Calculated properties

DFT-PBEsol run on BeZnSeTe (P3m1) (remark: doubtful) finished: static dielectric constant = 9.8
PBE+D3(BJ) run on calcium iodide (P63mc), lattice fixed to that of CdI2 finished: static dielectric constant = 6.2
DFT-r2SCAN run on zinc-blende GaN (F-43m) finished: static dielectric constant = 10.0; vs lab value: static permittivity = 9.3 (zincblende)
DFT-PBEsol run on B1 cesium chloride, +1% biaxial strain parallel to (001) finished: static dielectric constant = 6.3; vs lab value: unstrained CsCl (Pm-3m): static permittivity = 7.2 (table mostly at 300 K)